Crystal, Case, Method, Remark, Result
atomic Si adsorbed on Si-terminated CoSi2(111) precovered with 16.1 Si per nm², 1.12 nm² cell, rev-vdW-DF2, -, sum of net atomic Bader charges over the adsorbate 0.25 e; adsorption-induced work function change -0.31 eV; largest harmonic frequency of the adsorbed species 244 cm-1
rutile TiO2 with 2 Ti replaced by Al and 1 oxygen vacancy in a supercell of 8 formula units, "monodomain (110) epilayer, -2% biaxial strain, most stable arrangement identified, sp. gr. Cm, ideal rutile crystal axes a ≤ b, constant-strain conditions at 0 K", GGA-PBEsol, the same calculation in r2SCAN+rVV10 missed its lab check; undoped rutile TiO2 comes out much too soft, "relative permittivity normal to the film between −1 and +1 MV/cm 22.5; P_ind normal to the film (E = 1 MV/cm, stiffer sense) 1.86 μC/cm2; dielectric energy storage density under 1 MV/cm perpendicular to the film for the stiffer field sign 0.92 J/cm³"